## Ru$_{2}$AgP$_{3}$ in Pm
r2SCAN+rVV10 results
ρ: 7.57 g/cm^3
energy above the convex hull of competing phases: 71 meV per atom
cohesive energy of the solid: 5.03 eV/atom
density of states at the Fermi level: 0.18 per eV per atom

## AcMnN$_{2}$ in C2
r²SCAN results
ρ: 8.08 g/cm^3
energy above the convex hull of competing phases: -53 meV per atom
cohesive energy of the solid: 5.14 eV/atom

## barium oxide in R$\bar{3}$
r²SCAN results
net magnetic moment μ: 0.00 μB/atom

## LaVP$_{2}$ in F$\bar{4}$3m
r2SCAN+rVV10 results
volume: 19.9 Å3/atom

## SrAg$_{2}$F$_{4}$ in I4/mmm
r2SCAN+rVV10 results
volume: 14.3 Å3/atom

## triclinic BaLaTaO5 in P-1
r²SCAN results
calculated E$_{g}$: 3.56 eV

## Sr$_{2}$Os$_{2}$O$_{7}$ in Fd$\bar{3}$m
r²SCAN results
ρ: 7.73 g/cm^3
energy above the convex hull of competing phases: 57 meV per atom
cohesive energy of the solid: 5.54 eV/atom

## Mn$_{2}$GaGe(213) surface in I4/mmm
r²SCAN results
surface formation energy: 0.96 J m⁻²

## boron oxide in C2
HSE results
calculated smallest direct band-gap energy E$_{g}$,dir: 7.62 eV

## Fe7B3 in P63mc, u: 6.3, j: 0.76, double counting: fixed, bands: r2scan, kelvin: 600
r2SCAN+DMFT at 600 K with U = 6.3 eV, J = 0.76 eV and a fixed double counting, paramagnetic results
E$_{g}$ (DMFT, paramagnetic): 0.0 eV
largest screened local moment along one axis from paramagnetic DMFT: 0.78 μB
maximum root-mean-square z component of the instantaneous local moment in DMFT: 1.90 μB

## Sr$_{15}$Ti$_{6}$Tc$_{4}$O$_{35}$ in Immm
r²SCAN results
shear modulus: 89 GPa
E-modulus: 224 GPa

## Hf$_{5}$B$_{2}$ in P$\bar{6}$m2
r²SCAN results
net magnetic moment μ: 0.00 μB/atom

## CaV$_{4}$CoInSi in Pmma
r²SCAN results
remark: the magnetic order is undecided
largest atom-resolved magnetic moment: 1.26 μB
magnetisation μ$_{0M}$: 0.03 T
absolute DOS spin polarization at E$_{F}$: 10 %
lowest energy among non-FM spin configurations, referenced to FM: -4 meV per magnetic atom

## Ba4Ti3TaO12 in P4/mmm
r²SCAN results
shear modulus: 114 GPa
E-modulus: 283 GPa

## Ti$_{2}$V$_{5}$Al in P4/mmm, element: Al, hole: whole
r2SCAN, with a whole hole results
absorption cross-section at the first Al K-edge peak with a full core hole: 0.266 Mb

## ScIrZnGa in F$\bar{4}$3m
r²SCAN results
volume: 15.1 Å3/atom